Within rev-vdW-DF2, decomposition of adsorbed CHCCHCC to adsorbed CHCCHC and adsorbed atomic carbon on the Ir(100) surface (remark: not checked against measurements) is found to have a ΔE_rxn (species adsorbed separately) of -0.63 eV. Within rev-vdW-DF2//r2SCAN+rVV10, the etch step (*Ge)(*Si)SiH2 → the surface without it + SiH2(g) (SiH2 leaving; once the site has reacted with 1 H2) on hydrogen-passivated Si0.5Ge0.5(100)-2×1 surface with a single H bonded to every dimer atom (at the Si that starts bonded to H at 1.49, H at 1.49, Si at 2.35 and Ge at 2.39 Å, whose 2.39 Å bond breaks, whose 2.35 Å bond breaks, 1.22 nm² cell) (remark: r2SCAN+rVV10 missed its lab check on desorption; one random arrangement of the alloy) is found to have a reaction energy ΔE with the products at infinite separation of 4.24 eV. the reaction Ta(NH3)(Cp)* → Ta(NH3)* + (Cp)* on N-terminated ε-TaN(10-11) was studied in r2SCAN+rVV10//rev-vdW-DF2 (remark: this method puts whole depositions too far uphill), where its ΔE_rxn (species adsorbed separately) equals 0.82 eV. Within rev-vdW-DF2//r2SCAN+rVV10, the etch step (*Si)2CCl2 + Cl(g) → (*Si)CCl3 + *Si• (Cl• breaking the C-Si back bond, from the C side; once the site has reacted with 1 Cl2; C in place of the reacting Si atom) on Si(100)-(2×1), with one Cl on each dimer atom (1.18 nm² cell) (remark: not checked against measurements; includes the strain of a crowded layer; other bonds change too; without the halogen atom's spin-orbit coupling) is found to have a reaction energy relative to the separated reactants of -2.52 eV. The reaction MoCl4* → MoCl3* + Cl* (further dissociation; following MoCl5 → MoCl4* + Cl*; the grafted Mo is bonded to three Rh of the surface) on clean rhodium (111) surface (0.99 nm² simulation cell) was studied in RPBE//r2SCAN+rVV10 (remark: not checked against measurements; its electronic state is in doubt; r2SCAN+rVV10's magnetism here may be an artefact), where its energy of the products relative to the reactants equals 0.21 eV and its reaction energy for forming the product at the most favourable site found equals -0.34 eV. Within r2SCAN+rVV10//rev-vdW-DF2, bond scission in CH3CCHCCH2* yielding CH2CCHCCH2* + H* on Al-terminated RuAl(100) after adsorption of an additional 7.4 Al atoms nm⁻² (periodic surface cell of 1.07 square nanometres) (remark: not checked against measurements) is found to have a ΔE_rxn (species adsorbed separately) of -0.28 eV. H transfer to the surface (SiH2Cl2* → SiHCl2* + H*) on the Si-terminated TaSi2(10-12) slab with a preadsorbed Br layer of 7.9 atoms nm⁻² (periodic surface cell of 1.53 square nanometres) was studied in r2SCAN+rVV10//rev-vdW-DF2 (remark: not checked against measurements; the surface itself rearranges; an adsorbed state may be short-lived; it may split as it lands; the layer rearranges into a higher form than its reference, and a lower one may exist; the layer has a lower arrangement that the search missed; may include a further rebuilding of the surface), where its ΔE_rxn (species adsorbed separately) equals 0.44 eV. Within rev-vdW-DF2, the reaction HfH(cyclo[CCHCHCHCH])CpCl* → HfH(cyclo[CCHCHCHCH])(Cp)* + Cl* on Hf/N-terminated HfN(100) (remark: this method puts whole depositions too far uphill) is found to have a ΔE_rxn (species adsorbed separately) of 0.09 eV. CHCHCHCHC* → CCHCHCHC* + H* on θ-CuAl2(101) (Al/Cu-terminated) was studied in rev-vdW-DF2 (remark: not checked against measurements), where its ΔE_rxn (species adsorbed separately) equals 0.40 eV. Within RPBE//r2SCAN+rVV10, the reaction O-H* + O-TiCl3* → (O)2TiCl2* + HCl (later ligand exchange; following O-H* + TiCl4 → O-TiCl3* + HCl; the grafted Ti is bonded to one O and one OH of the surface) on OH-terminated amorphous InGaZnO4 (6.9 OH nm⁻²) (computational cell spanning 1.16 nm^2) (remark: not checked against measurements; one patch of a glass that a learned potential made) is found to have a reaction energy ΔE with the products at infinite separation of -0.09 eV, a reaction energy to the adsorbed products, before desorption of -0.21 eV and an energy cost of releasing the product molecule from the surface into the gas phase of 0.11 eV. the surface reaction Co(CO)3(a) → Co(CO)2(a) + CO(a) on Si-terminated CoSi2(111) with Co preadsorbed at 2.7 atoms nm⁻² (periodic surface cell of 1.12 square nanometres) was studied in rev-vdW-DF2 (remark: this method puts whole depositions too far uphill; the program warned about an electronic state), where its ΔE_rxn (species adsorbed separately) equals -0.17 eV. Within optB88-vdW//rev-vdW-DF2, cyclopentadienyl formation on Pt(111) via cyclo[CH(O)CHCHCHCH]* → C5H5* + O* (remark: not checked against measurements) is found to have a ΔE_rxn (species adsorbed separately) of -0.17 eV.